| Compound | Symmetry | Theory | Formation energy per atom [eV atom⁻¹] |
|---|---|---|---|
| AuMgCa₂ | P4/mmm, no. 123 | r²SCAN | -0.45 |
| C15H17AuBrN5 | P-1 | r²SCAN+rVV10 | -0.03 |
| CoRh2Pt8 | C2/m | r²SCAN | -0.06 |
| Hg₂CuRb₃Cl₈ | P3̄m1, no. 164 | r²SCAN+rVV10 | -1.41 |
| Ga₃Rh₂RuMg₃ | P6̄2m, no. 189 | r²SCAN | -0.44 |
| In₂Ba₇P | C2/c, no. 15 | r²SCAN | -0.51 |
| ReTl₂Br₆ | Fm3̄m, no. 225 | r²SCAN+rVV10 | -0.72 |
| Sr2CaPt2 | P4/mbm | r²SCAN | -0.80 |